{"compound": "initial complex formed between AlH(CH3)2 and HCOOH in the gas phase before protolytic cleavage to Al(HCOO)(CH3)2 and H2", "system": "singlet", "method": "PW6B95-D3(BJ)//ωB97X-D3(BJ)", "remark": "not checked against measurements", "ΔH(298 K) relative to separated reactants [kJ mol⁻¹]": -104.4}